First-principles data

formula	case	theory	remark	result
interstitial O in non-crystalline Ga₂O₃	site hosting a peroxo group at defect charge 0, each O bound to two Ga (1.97, 1.98 Å for one and 1.94, 1.95 Å for the other), Fermi level at the bottom of the conduction band, with respect to 1/2 O₂	r2SCAN	a learned potential made the glass; not checked against measurements, and a related check on crystals missed; a single hole may be bound too weakly; one site in one model	E_f (q = -1) -0.52 eV
wurtzite AlN with Hf replacing Al at the 180° domain wall on (213̄0)	kinked IDB*, kink spacing 2½ cells, migrating by kink motion, charge state +1, one defect per 82 Å² of wall	LDA on r2SCAN+rVV10 geometries	not checked against measurements	domain-wall propagation barrier in the absence of the defect, at equal wall area 0.976 eV
gas-phase dissociative electron attachment e⁻ + Te(OH)(OEt) → Te(OH)⁻ + OEt	-	ωB97M-V//ωB97X-D3(BJ)	not checked against measurements; a structure keeps a stray imaginary mode	thermochemical threshold Eth(0 K) 0.51 eV
La in place of Zr paired with a vacancy of O at the 180° domain wall on (010) in polar orthorhombic (Pca21) ZrO2	with the tetragonal pattern reversed and the polar layers in register, which is locally Pbca, charge +1, defect at (0, 0, 0) and (-0.25, -0.25, -0.25) of the non-polar parent's cell, 3-fold O site, one defect per 54 Å² of wall, wall moving with oxygen crossing the cation plane	r2SCAN+rVV10	not checked against measurements; the defect changes its form as the wall passes; a layer can be half reversed, so the wall's places are only nominal; uncorrected for its images' field, which can attract the wall	Ea for the wall step through the defect, easier direction 0.632 eV; migration barrier for the domain-wall step through the defect, harder direction 1.832 eV; highest overall energy barrier for domain-wall motion past the defect in the easier direction 0.765 eV; overall energy barrier for the domain wall to pass the defect, harder direction 1.946 eV
gaseous Ga(SH)3	name: tris(sulfanyl)gallium	PBE0-D3(BJ)//ωB97X-D3(BJ)	not checked against measurements	vertical ionisation energy (VIE) 9.55 eV; adiabatic ionisation energy 9.24 eV; electron affinity (adiabatic) 1.07 eV; vertical detachment energy of the anion 2.16 eV
amorphous InGaZnO4 of low density (5.24 g/cm³)	Ga atom (bonded to 4 O; 2.47 Å from the defect) at interstitial H (charge +1; as a hydroxyl; nearest metals Ga at 2.5 Å, Ga at 2.6 Å, Zn at 2.6 Å, In at 2.7 Å and Ga at 2.9 Å)	r2SCAN	such values missed their lab check; a learned potential made the glass	⁷¹Ga QCC (C_Q) 12.5 MHz; electric field gradient asymmetry parameter 0.48
1H-TaS₂ monolayer, free-standing, with one top-side S point vacancy and one Ru atom	adsorption site on approach from below	rev-vdW-DF2	the same calculation in r2SCAN+rVV10 missed its lab check	z (mid-plane of the sheet = 0) -1.93 angstrom
clean Mo(110) surface	Cl atom (in ClMo; bonded to Mo) of reacted MoCl5 (split into ClMo (on Mo) and 4 × Cl (on Mo)), areal coverage of 0.89 per square nanometer	r2SCAN+rVV10	other products may be lower	length of the Cl–Mo bond 2.31 angstrom; height above the topmost non-hydrogen atom of the adsorbate-free surface 4.1 angstrom
otherwise hydrogen-covered silicon (110) surface	reaction H2Se(g) → SeH* + H* (dissociative adsorption) at two bonded surface atoms (bare Si and bare Si), lateral cell area of 1.25 nm²	HSE06-D3(BJ)//r2SCAN+rVV10 with a CCSD(T) cluster correction	not checked against measurements	ΔE_ads before reaction (negative if bound) -0.81 eV; energy change on going from the separated reactants to the product -2.92 eV
gas-phase DEA reaction HfHF₂ + e⁻ → HfF₂⁻ + H	-	PBE0-D3(BJ)//ωB97X-D3(BJ)	not checked against measurements	thermochemical threshold Eth(0 K) 2.13 eV
Cl occupying the oxygen site in amorphous 5:1:3 In-Ga-Zn oxide	on O site, pre-defect bond distances 1.88 Å to Ga and 2.16/2.18/2.23 Å to In	HSE06	a learned potential made the glass; not checked against measurements; one site in one model	(+/−) transition level below the conduction band -0.93 eV
amorphous SiO2 with 4.1 OH per nm²	reaction [C2H3O2]* + HfCp2Me2 → Me* + [C2H3O2]Hf(C5H5)2Me (HfCp2Me2 = bis(cyclopentadienyl)dimethylhafnium) at a full inhibitor layer of acetic acid (bound by AcOH + OH* → C2H3O2* + H2O; 3.4 per nm²), 1.45 nm² cell, gas at 10 Pa	transition-state theory on ωB97M-V//r2SCAN+rVV10	not checked against measurements; a higher saddle may lie on the way; an unconfirmed saddle; one patch of a glass that a learned potential made; the slab has a lower form; with estimated vibrations	Arrhenius activation energy of the reaction from the adsorbed state at 250 °C 1.20 eV; lg(k/s⁻¹) for the reaction starting from the adsorbed state, 250 °C 0.4; base-10 logarithm of the reverse rate coefficient in s⁻¹ at 250 °C -6.5; log10 of the reaction probability per impingement at T = 250 °C -9.8
B1 scandium monoselenide	DFT-r2SCAN optimised crystal structure	PBEsol	the lattice has imaginary phonons at 295 K in one or more functionals	ballistic conductance per unit area across the (001) plane 0.707 ×10¹⁵ S/m²; ballistic conductance per unit area across the (110) plane 0.795 ×10¹⁵ S/m²; ballistic conductance per unit area across the (111) plane 0.836 ×10¹⁵ S/m²
solid phase of Si₂Br₆	molecular crystal, sp. gr. C2/m, Z(primitive) = 1	r2SCAN+rVV10//rev-vdW-DF2	the same calculation in rev-vdW-DF2 missed its lab check on differences between like compounds; melting and decomposition are ignored	log10(p_vap/Pa) at 25 °C 0.8; log10(p_vap/Pa) at 75 °C 2.8; log10(p_vap/Pa) at 125 °C 4.2; solid–vapour equilibrium temperature at 1 Torr 329 K
HfCl4 adsorbed on graphite(0001)	coverage 0.77 per nm², intact	RPBE-D3//r2SCAN+rVV10	not checked against measurements	energy of adsorption, negative when adsorption is favorable -0.45 eV
heavily phosphorus-doped 3C-SiC (F-43m, doping concentration 3.0×10²¹ cm⁻³, 6.25% C-site substitution)	without spin-orbit coupling, periodic arrangement of neutral dopant atoms, undoped bulk r2SCAN cell dimensions	r2SCAN	not checked against measurements	EV(doped) − EV(undoped) with the host cores aligned 0.007 eV; unfolded spectral weight of the valence band maximum 94 %; proportion of the VBM wavefunction residing on P 9.6 %; CBM shift upon doping, with host-core alignment -0.204 eV; conduction-band-edge spectral weight after doping 99 %; percentage contribution of phosphorus to the conduction band minimum (CBM) 5.3 %